Crystal	Space group	Functional	Remark	Result
Co9CuPd2	Immm	DFT (r2SCAN)	-	mean Cu–neighbor distance (12 nearest neighbors) 2.514 Å
MgAgCu	P4/nmm	DFT (PBEsol)	doubtful: it relaxed to a cell whose proportions differ from the given one's by over 8%	ΔE_f -0.09 eV/atom
Nb5CN4	P-6m2	DFT (PBEsol)	-	single-crystal elastic constant C33 809.2 GPa; single-crystal elastic constant C44 195.0 GPa; Poisson's ratio (Hill) 0.246; aggregate compressional wave velocity V_P 8.496 km s⁻¹; shear sound speed (polycrystalline) 4.933 km s⁻¹; θ_D from elastic constants 738.0 K
W-Cu-Ni compound WCuNi2	I-4m2	EAM (force field)	doubtful: it relaxed to a cell whose proportions differ from the given one's by over 8%	single-crystal elastic constant C11 207.7 GPa; single-crystal elastic constant C12 301.1 GPa; single-crystal elastic constant C13 152.2 GPa; single-crystal elastic constant C33 219.3 GPa; single-crystal elastic constant C44 87.39 GPa
Pb2SnCdSe4	Pm	DFT (r2SCAN)	-	theoretical density 6.260 g cm⁻³; mean distance to the closest neighbouring atom 2.729 Å; lattice constant a 7.401 Å; unit-cell edge length b 4.043 Å; unit cell dimension c 8.916 Å; β angle of the conventional unit cell 107.1 deg
Y-Ni-Ag compound Y3NiAg2	C2/m	DFT (r2SCAN)	-	N(E) within ~0.4 eV of E_F 0.661 states/eV per atom; highest Γ-point phonon frequency of the simulation cell 173.2 cm-1
InGaAl2P2Sb2	P2	DFT-LDA	-	ΔE_f -0.25 eV/atom
TiWAl	I4mm	rev-vdW-DF2	-	average volume per atom 15.9 Å³ per atom